- rhombohedral KNbO3 (R3m): DFT (PBE) average high-frequency dielectric constant 5.130, zero-frequency electronic refractive index (directional average) 2.265, optical birefringence (extraordinary minus ordinary) -0.124 [lab value: KNbO3 (Amm2): electronic permittivity = 4.69, refractive index = 2.3; KNbO3 (orthorhombic, Amm2): size of the birefringence = 0.1323 (single crystal, at 1064 nm)]
- iron gallium nitride Fe$_2$GaN (No. 4), (100) surface, film thickness 8.1 Å: DFT (PBEsol) work function φ 4.35 eV
- Bi$_2$TeI (No. 166): r²SCAN+D3(BJ) calculated occupied-unoccupied gap 0.159 eV
- ordered Cd$_{0.5}$Zn$_{0.5}$Te (No. 156): HSE06@PBE calculated largest energy gap near the Fermi level 1.534 eV, calculated occupied-unoccupied gap 1.534 eV
- ordered Cd$_{0.5}$Zn$_{0.5}$S (No. 160): HSE06@PBE calculated largest energy gap near the Fermi level 2.371 eV, calculated occupied-unoccupied gap 2.371 eV
- C38-type manganese aluminum germanide, (100) surface, film thickness 3.8 Å: PET-OMat-S (machine-learned potential) surface formation energy 1.29 J/m^2
- stannite copper zinc tin sulphide, zinc-site gallium, 1/4 substitution: DFT (PBEsol) ΔE$_{sub}$ 0.56 eV
- ordered Sn$_{0.5}$GeSi$_{1.5}$N$_4$ (No. 5), neutral missing germanium atom, 28-atom simulation cell: r²SCAN+D3(BJ) total spin magnetic moment of the cell 4 μ_B, largest on-site spin moment 0.567 μ_B